{"formula": "BaMnAsF", "sg": "P4/nmm", "xc": "r2SCAN", "bulk modulus K [GPa]": 53}
{"formula": "Rb₂MnO₃", "sg": "C2/c", "xc": "the learned potential PET-OMATPES, at its own relaxed structure and not DFT's", "MLIP-relaxed volume [Å3/atom]": 17.29, "MLIP formation energy (MLIP-relaxed structures) [eV per atom]": -1.852, "MLIP energy above competing phases (MLIP-relaxed structures) [meV atom⁻¹]": 51}